First-principles data

At the r²SCAN level, the manganese iron silicide Mn5Fe5Si6 (space group Amm2, no. 38) shows a magnetic moment per atom of 1.52 μB/atom. At the r2SCAN+rVV10 level, Pm6HgSe4 (space group Cmcm) (remark: 4f moments left out; the magnetic order is undecided) shows a magnetic moment per atom of 0.07 μB/atom. According to r²SCAN, the zirconium niobium carbide Zr3NbC4 (space group Pm-3m, no. 221) has a magnetic moment per atom of 0.00 μB/atom. At the optB86b-vdW level, the lanthanum yttrium carbide La2YC6 (space group C2/m, no. 12) shows a magnetic moment per atom of 0.00 μB/atom. At the r²SCAN level, the zirconium titanium nitride ZrTiN (space group Pmmn, no. 59) shows a magnetic moment per atom of 0.00 μB/atom. At the r2SCAN+rVV10 level, the strontium tin selenide SrSn3Se4 (space group Pm, no. 6) shows a magnetic moment per atom of 0.00 μB/atom. At the r²SCAN level, the calcium cadmium oxide CaCd4O5 (space group P-6m2, no. 187) shows a magnetic moment per atom of 0.00 μB/atom. According to r²SCAN, Mg7Ga (space group Fm-3m) has a magnetic moment per atom of 0.00 μB/atom.